Crystal  Space group  Case  Theory  Remark  Result
KLiHI  P4mm  -1.5% biaxial strain in the (100) plane  HSE06@PBE  -  calculated bandgap energy 4.73 eV
rhombohedral Hg5S3SeTe  #160  -  PET-OMat-S (machine-learned potential)  without LO-TO splitting  top zone-centre optical mode 253 cm^-1